Calculated properties

compound	symmetry	theory	energy of mixing from Hf4Mn3Ir and Ti4Mn3Ir in the Pmmm structure [meV/atom]	Poisson's ratio (Hill average)	longitudinal speed of sound in a polycrystal [km/s]	transverse speed of sound in a polycrystal [km/s]	elastic Debye temperature [K]
Hf2Ti2Mn3Ir	Pmmm	DFT-PBEsol	43.68	0.311	5.120	2.680	366.2
Hf3IrMn3Ti	Pmmm	DFT-PBEsol	26.91	0.314	4.785	2.492	335.7